crystal  symmetry  case  method  remark  ΔHf [eV atom⁻¹]
HfNbO4  P-4m2  -  r2SCAN meta-GGA  doubtful: it includes the strain energy of another functional's geometry  -3.23
CdSn3O4  Cm  -  DFT-LDA  doubtful: it includes the strain energy of another functional's geometry  -1.35
Bi3Se4Br  C2/m  -  DFT (PBEsol)  -  -0.45
barium stannate  R-3c  -  DFT (PBEsol)  -  -2.30
Ga2Al3P4As  R3m  -  MACE-MPA-0 (machine-learned potential)  -  -0.52
Pb2Si6C5Ge3  P3m1  -  PET-OMAD-S (machine-learned potential)  doubtful: it includes the strain energy of another functional's geometry  0.35
GeBiInSe4  I-4m2  -  optB88-vdW  -  -0.27
Ag2In2SnSb  P-4m2  -  DFT (PBE)  doubtful: it includes the strain energy of another functional's geometry  0.03
PtCu5  R-3m  -  TPSS  doubtful: it includes the strain energy of another functional's geometry  0.46
Cd2SnGeS4  -  2D sheet  DFT (PBE)  doubtful: it includes the strain energy of another functional's geometry  -0.31
Sr2Hg3Mn7O14  C2/m  -  PBE+U  -  -1.79
CuSbF4  Cmmm  -  SCAN  doubtful: it includes the strain energy of another functional's geometry  -1.82
Zr5SiN8  F-43m  -  PET-OMat-S (machine-learned potential)  -  -1.40
ordered Sn0.1Si0.9  I-4m2  -  PET-MAD-S 1.6 (machine-learned potential)  -  0.06
Sc3InYN5  R3m  -  revTPSS  doubtful: it includes the strain energy of another functional's geometry  -1.49
Sc2InAlO6  P-6m2  -  revTPSS  doubtful: it includes the strain energy of another functional's geometry  -2.82
YAgTe2  P-421m  -  DFT-LDA  -  -0.94
Co2Ge  Pnma  -  PW91  doubtful: it includes the strain energy of another functional's geometry  -0.06
NbSeS  P-3m1  -  r²SCAN+D3(BJ)  -  -1.12
TaSSe  P-6m2  -  PBE+D3(BJ)  -  -0.98
CaTb3Mn4O12  Pm  -  PBE+U  -  -2.92
VZn2Ge  P4/mmm  -  DFT (PBE)  -  0.01
ordered CdS0.2Se0.8  R-3m  -  PET-OMat-S (machine-learned potential)  -  -0.48
Ta5MoN6  Pmm2  -  r2SCAN meta-GGA  -  -1.20
ordered InSe0.75S0.25  P3m1  -  PET-OMAD-S+D3(BJ) (machine-learned potential)  -  -0.46
Na2ZnGe  Cmcm  -  r2SCAN meta-GGA  doubtful: it includes the strain energy of another functional's geometry  -0.19
Al2SnO5  Cmcm  -  PBE+D3(BJ)  doubtful: it includes the strain energy of another functional's geometry  -2.46
FeMnB2  I-4m2  -  DFT (PBEsol)  -  -0.50
InPS2Te2  C2  -  PBE+D3(BJ)  -  -0.13
In2AlSb3  P3m1  -  DFT-LDA  -  -0.13
Sr2Cu2SiGe  Pmm2  -  DFT (PBEsol)  -  -0.38
TaSiC2  P3m1  -  PET-MAD-S 1.6 (machine-learned potential)  -  -0.11